DFT results

According to r2SCAN+rVV10, a substrate-free ZrO2 film with a thickness of 4 cation layers, cut parallel to the (010) plane of the polar Pca21 crystal (polar axis c, with 2 H2O taken up on each face per 27 Å² cell) (remark: not checked against measurements; it may have no barrier to the lower form; only metastable) has an effective coordination number in cation layer 1 from the surface, averaged over both faces of 6.7 and an effective coordination number in cation layer 2 from the surface, averaged over both faces of 6.8.
At the r2SCAN+rVV10 level, a freestanding Hf0.5Zr0.5O2 membrane with (110) faces and 6 cation layers, derived from the tetragonal P42/nmc polymorph (indexed on a 3.6 × 3.6 × 5.2 Å cell, Hf and Zr in alternate planes, with 2 H2O taken up on each face per 26 Å² cell) (remark: not checked against measurements; it may have no barrier to the lower form; only metastable) shows an effective coordination number in cation layer 1 from the surface, averaged over both faces of 7.6, an effective coordination number in cation layer 2 from the surface, averaged over both faces of 6.3 and an effective coordination number in cation layer 3 from the surface, averaged over both faces of 6.8.
According to r2SCAN+rVV10, a free-standing (010) film of 8 cation layers cut from polar orthorhombic (Pca21) HfO2 (polar axis c, in-plane lattice relaxed, with areas as cut, bare) (remark: not checked against measurements) has an effective coordination number in cation layer 1 from the surface, averaged over both faces of 5.4, an effective coordination number in cation layer 2 from the surface, averaged over both faces of 6.8, an effective coordination number in cation layer 3 from the surface, averaged over both faces of 6.9 and an effective coordination number in cation layer 4 from the surface, averaged over both faces of 6.8.